Calculations on In5P2Bi2Sb [#5] with PBEsol+D3 (remark: doubtful: it includes the strain energy of another functional's geometry) yield a formation energy of -0.05 eV per atom.
With LDA, we obtain for Cu3GeS4 [Pmn21] (remark: doubtful: it includes the strain energy of another functional's geometry) a formation energy of -0.40 eV per atom.
With PBEsol, we obtain for CsKSnF6 [P312] a formation energy of -2.76 eV per atom.
Calculations on Sn4Ge2S3Te3 [#6] with HSE06 (remark: doubtful: it includes the strain energy of another functional's geometry) yield a formation energy of -0.19 eV per atom.
Calculations on Pb3NiO4 [#167] with GAM (remark: doubtful: it includes the strain energy of another functional's geometry) yield a formation energy of -0.62 eV per atom.
With MACE-MPA-0 (machine-learned potential), we obtain for TlNa2AgO2 [I4/mmm] a formation energy of -0.88 eV per atom.
With HSE06, we obtain for Sc2SiSe [R-3m] (remark: doubtful: it includes the strain energy of another functional's geometry) a formation energy of -1.32 eV per atom.
Calculations on Zr2WGe6 [#21] with r2SCAN+SOC yield a formation energy of -0.29 eV per atom.